Calculated properties

Task: estimate the HISS result for an O vacancy with added NH near the interface of amorphous Al2O3 on ZnO(11-20) (within non-crystalline Al2O3, 0.5 Å from interface no. 1) (remark: one site in one model; not checked against measurements).
Answer: free-radical NH binding energy (positive for binding), total charge 0 unchanged 6.23 eV

Q: What does HSE give for a near-interface O vacancy with added NH, for a-SiO2 on a-InGaZnO4 (within non-crystalline SiO2, 1.6 Å from interface no. 1) (remark: one site in one model; a nearby site is lower; a lower state of another sort isn't counted; the passivant doesn't stay bonded at the defect; not checked against measurements)?
A: The free-radical NH binding energy (positive for binding), total charge +1 unchanged is 5.26 eV.

Task: estimate the HISS result for a regular Si-Si bond with added NH near the interface of SiO2 on Si0.75Ge0.25(001) strained to Si (1.6 Å into the Si0.75Ge0.25 from interface 1) (remark: one site in one model; a lower structure may be missing; not checked against measurements).
Answer: free-radical NH binding energy (positive for binding), total charge 0 unchanged 4.70 eV, binding energy of NH (positive for bound) referenced to the free NH radical, EF at the valence-band maximum of Si0.75Ge0.25 4.70 eV, binding energy (positive if bound) relative to a free NH radical, Fermi level at mid-gap of Si0.75Ge0.25 4.70 eV and Eb (positive = bound) vs. free NH radical, EF = E_CBM of Si0.75Ge0.25 4.70 eV

Q: What does HISS give for an O vacancy with added NH near the interface of orthorhombic HfO2(100) on amorphous SiO2 (0.3 Å into the orthorhombic HfO2 from interface 1) (remark: one site in one model; not checked against measurements)?
A: The free-radical NH binding energy (positive for binding), total charge 0 unchanged is 6.49 eV, the binding energy (positive if bound) relative to a free NH radical (Fermi level at mid-gap of orthorhombic HfO2) is 4.49 eV and the binding energy (positive if bound) relative to a free NH radical (Fermi level at the CBM of orthorhombic HfO2) is 4.29 eV.

Task: estimate the HSE06+D3(BJ) result for a V_O–NH complex near the a-HfO2/monolayer WSe2 interface (within non-crystalline HfO2, 2.0 Å from interface no. 1) (remark: one site in one model; not checked against measurements).
Answer: free-radical NH binding energy (positive for binding), total charge 0 unchanged 7.51 eV

Q: What does HSE give for an O vacancy complexed with NH near the o-Hf0.5Zr0.5O2(100)/a-Al2O3 heterointerface (within non-crystalline Al2O3, 0.0 Å from interface no. 1) (remark: one site in one model; the passivant doesn't stay bonded at the defect; not checked against measurements)?
A: The free-radical NH binding energy (positive for binding), total charge +1 unchanged is 3.91 eV.

Q: What does HSE give for a near-interface O vacancy with added NH, for a-HfO2 on a-In2O3 (within non-crystalline In2O3, 2.4 Å from interface no. 1) (remark: one site in one model; a lower structure may be missing; the passivant doesn't stay bonded at the defect; the defect moves or rebonds away from this site; includes a wider rearrangement of the stack; not checked against measurements)?
A: The binding energy of NH relative to the isolated radical (Fermi energy at the a-In2O3 valence-band maximum, positive if favourable) is 7.36 eV and the NH binding energy Eb (vs. free radical, positive = bound, EF at a-In2O3 midgap) is 3.28 eV.